* ordered GaP0.25As0.75 (space group No. 156): r²SCAN unit cell dimension a 3.956 Å, lattice constant c 26.10 Å
* AlCuAg2Sc4(11-20) slab (space group No. 166), 9.5 Å film: r²SCAN E_vac − EF 3.7 eV
* AlMn2Ti (space group No. 123), v_Al^{0}, 32-atom cell: r²SCAN (remark: doubtful) average outward movement of the atoms coordinating the defect site -0.019 Å, displacement d_max of the most displaced host atom 0.053 Å
* CsLiMgS2 (space group I-4m2): GGA-PBEsol hole conductivity effective mass (directional harmonic mean) 1.549 m₀, GH 17.91 GPa, Young's modulus (Voigt–Reuss–Hill average) 44.31 GPa, elastic constant C11 65.28 GPa, elastic constant C12 10.91 GPa
* NiPdRu2Ge4 (space group No. 6): r²SCAN cell volume per atom 15 Å³/atom
* GaNb(101) slab (space group No. 141), 10.7 Å film: DFT-LDA density of states within about 0.2 eV of the Fermi energy 0.580 states/eV per atom
* ordered ZnSe0.375Te0.625 (space group No. 8): r2SCAN+D4 (remark: doubtful: it includes the strain energy of another functional's geometry) E_f -0.6 eV atom⁻¹
* Al2Ag3Sc (space group No. 194), Hf_Sc, 1 in 6: r2SCAN+SOC density of states within about 0.4 eV of the Fermi energy 0.405 states/eV per atom
* PdPtGe (space group P3m1), (11-20) surface, 8.1 Å film: r²SCAN (remark: doubtful) density of states within about 0.2 eV of the Fermi energy 0.480 states/eV per atom
* MoZrTi2C4(11-20) slab (space group No. 160), 4.7 Å film: GGA-PBEsol surface formation energy 3.5 J m⁻²
* MgB2GeO6 (space group No. 148): HSE calculated largest spacing between adjacent energy levels near the Fermi level 6.661 eV, calculated gap between the highest occupied and lowest unoccupied levels 6.661 eV
* ZrMo2O8 (space group C2/m): OFR2 (remark: doubtful: it relaxed to a cell whose proportions differ from the given one's by over 8%) strong optical absorption onset E_onset at 10 μm⁻¹ 3.350 eV, power reflection coefficient at 589 nm 18.12 %, real refractive index (589 nm) 2.482, imaginary refractive index (589 nm) 0.000, real refractive index (193 nm) 1.981, imaginary refractive index (193 nm) 1.241
* Al3Co2(10-11) slab (space group No. 166), 7.1 Å film: HSE12 density of states within about 0.2 eV of the Fermi energy 0.232 states/eV per atom, spin polarization near EF 15.58 %, maximum local spin moment 1.901 Bohr magnetons
* Sr5Bi3 (space group P63/mcm), Ca substituting for Sr (3-fold site), 1 in 20: r²SCAN unit cell dimension a 9.704 Å, lattice constant c 7.569 Å, mean dopant-site bond length (CN = 3) 3.297 Å, volume change per atom -0.636 %
* Zn3Hg2S3Se2 (space group No. 160), Zn_i^{0}, 40-atom cell, from the pure elements: GGA-PBEsol defect formation energy 2.0 eV
* Tl2MnSnCl6 (space group R-3), (10-10) surface, 8.6 Å film: HISS (remark: not the ground state) CBM depth below vacuum 2.6 eV